Simulation summary

NaVPO5 (C2/c, No. 15), ferromagnetic (001) planes stacked antiferromagnetically by r2SCAN → largest spin moment on one atom 0.987 μB, energy relative to the ferromagnetic start 11.65 meV per V atom
Sr2GeReO6 (P-3m1, No. 164) by HSE03 (remark: not the ground state) → largest spin moment on one atom 1.482 μB